crystal  system  theory  Bader charge on W in the ground state [e]  Bader charge of W with the core hole (hole charge included) [e]
bare W(110)  surface W atom (bonded to 10 W, and to C of the adsorbate; 0.1 Å above the adsorbate-free surface's top heavy atom; one of 2 alike) beside intact adsorbed 3-hexyne, coverage 0.88 per nm²  r²SCAN on r²SCAN+rVV10 geometries  0.31  -0.27